Within rev-vdW-DF2, an ordered monolayer of the phosphonic acid C18H39O3P (R-PO(OH)2 → RPO3* + H2, R = octadecyl) on clean Mo(110) (coverage 4.09 molecules nm⁻², 2 per surface cell) (remark: this kind of calculation missed its lab check) is found to have a molecular layer thickness, taken as the vertical distance from the uncoated surface's top atom to the layer's top atom, H not counted of 19.6 Å.